DFT results

Pb₂B₂O₅ [P1], (010) surface
functional: r2SCAN
surface energy σ: 0.51 J m-2

diamond cubic Si [Fd-3m], (100) surface
functional: r2SCAN+rVV10
surface energy σ: 1.63 J m-2
lab value: surface energy = 1.36 J/m² (diamond, single crystal, (100) face)

Ti2GeN [P63/mmc], (10-10) surface
functional: r2SCAN
surface energy σ: 1.47 J m-2

Ba₃In₄Bi₄ [Immm], (011) surface
functional: r2SCAN+rVV10
surface energy σ: 0.48 J m-2

KRhCd3 [Imma], (001) surface
functional: r2SCAN+rVV10
surface energy σ: 0.77 J m-2

Ba₂MnRuO₆ [R3̄m], (112̄0) surface
functional: r2SCAN
surface energy σ: 1.02 J m-2

TmCuAl [P-62m], (20-21) surface
functional: r2SCAN
surface energy σ: 1.53 J m-2

FePdSb₆ [Pn3̄], (110) surface, treated as non-magnetic
functional: r2SCAN
surface energy σ: 0.91 J m-2

HoCd [Pm-3m], (110) surface
functional: r2SCAN
surface energy σ: 1.11 J m-2

Zr₂Te₃ [R3̄], (21̄1̄3) surface
functional: r2SCAN+rVV10
surface energy σ: 0.67 J m-2

Sr₃MoN₄ [Pbca], (021) surface
functional: r2SCAN
surface energy σ: 0.76 J m-2

Au₂Al [Pnma], (011) surface
functional: r2SCAN
surface energy σ: 0.94 J m-2

Ta4AlGe [I422], (101) surface
functional: r2SCAN
surface energy σ: 2.51 J m-2

ZrReSi [P-62m], (11-21) surface
functional: r2SCAN
surface energy σ: 2.63 J m-2

CsSrAsTe₃ [P2₁/c], (111̄) surface
functional: r2SCAN+rVV10
surface energy σ: 0.30 J m-2

K₃BiO₄ [P1̄], (011̄) surface
functional: r2SCAN
surface energy σ: 0.36 J m-2

K2NiF4-type Ca₂SiO₄ [I4/mmm], (114) surface
functional: r2SCAN
surface energy σ: 1.12 J m-2

α′-Ag₃In, (110) surface
functional: r2SCAN
surface energy σ: 0.87 J m-2

Ag₂MgSiS₄ [I4̄2m], (101) surface
functional: r2SCAN+rVV10
surface energy σ: 0.61 J m-2

LiPd₂Ag₃ [P4/mmm], (102) surface
functional: r2SCAN
surface energy σ: 1.08 J m-2

Ti₆PtBi [Pm3̄], (321) surface
functional: r2SCAN
surface energy σ: 1.83 J m-2

HfTi₂AlN [Cmcm], (001) surface
functional: r2SCAN
surface energy σ: 2.13 J m-2

B2 HfRh, (221) surface
functional: r2SCAN
surface energy σ: 1.80 J m-2

Ti₂Si [P6̄2m], (101̄0) surface
functional: r2SCAN
surface energy σ: 2.47 J m-2